{"formula": "hexagonal La2O3", "sg": "#164", "case": "O_i-Hf_La pair, charge 0, spin 1/2, about Cs symmetry, nucleus: La with 7 O at 2.37 to 2.72 Å, 2.42 Å from the atom with the most spin", "xc": "hybrid DFT (HSE06)", "remark": "this charge is never the stable one; the isotropic part lacks core polarization", "eigenvalue of the ¹³⁹La hyperfine interaction tensor with the smallest absolute value [MHz]": 41.2, "intermediate-magnitude principal value of the ¹³⁹La hyperfine tensor [MHz]": 41.4, "largest-magnitude principal value of the ¹³⁹La hyperfine tensor [MHz]": 105}